[PBEsol on rescaled r2SCAN geometries] cubic Cu [Fm3̄m, cubic], Cl-P complex formed by replacing two Cu atoms with one Cl and one P, 108 atoms in the defect-free supercell (remark: the same calculation in r2SCAN missed its lab check on indium's pairs in Cu and Ag; the two sharing one site, which wasn't tried, may be lower): E_b of the most stable configuration found (E_b > 0 for attraction) = 0.162 eV